Calculated properties

* Al₂GaScN₄ [Pm, No. 6], ε_biax = -1.5% in the (100) plane, all other strains zero: GGA-PBEsol strain energy E_s 7.577 meV atom⁻¹, average in-plane stress (σ_xx + σ_yy)/2 (tensile > 0) -7.110 GPa
* GeScSbSe [P3m1, No. 156]: DFT-LDA (remark: without LO-TO splitting) highest optical phonon frequency at Γ 293 cm-1
* MoV₄ [R3̄m, No. 166], at 16 GPa: TM calculated electronic band gap 0.0 eV
* CN2OS2 [P212121], at 2 GPa: rVV10 (remark: without LO-TO splitting) highest optical phonon frequency at Γ 2140 cm-1
* KLaSnF6 [P3]: GGA-PBEsol (remark: without LO-TO splitting) highest optical phonon frequency at Γ 389 cm-1
* GaPtNb [F4̄3m, No. 216]: r²SCAN enthalpy of formation -0.7 eV atom⁻¹
* WSi [P2₁3, No. 198], using the CrSi cell parameters: HSE12s (remark: without LO-TO splitting) highest optical phonon frequency at Γ 604 cm-1
* Al₂In₃N₅ [I4̄m2, No. 119]: r²SCAN (remark: without LO-TO splitting) highest optical phonon frequency at Γ 709 cm-1